DFT results

Compound; Symmetry; Case; Functional; Remark; Formation energy [eV]
BaMg2MnSe4; Cmcm, #63; neutral magnesium vacancy, 32-atom cell, μ_i = μ_i(pure element); MACE-MPA-0 (machine-learned potential); -; 2.36
ZrI2Cl; Amm2, #38; neutral iodine vacancy (site 3 of 3), 32-atom cell, μ_i = μ_i(pure element); BEEF-vdW; doubtful: it includes the strain energy of another functional's geometry; 3.05